Calculated properties

| Formula | Symmetry | Theory | Energy of formation [eV per atom] |
|---|---|---|---|
| CaRhIrSn₂ | P4/nmm, #129 | r2SCAN | -0.6 |
| Sr₃Cu₄Ga₄ | Immm, #71 | r2SCAN | -0.3 |
| DyWO4Cl | C2/m | r2SCAN | -2.9 |
| LaPtZnGa₂ | Imm2, #44 | r2SCAN | -0.8 |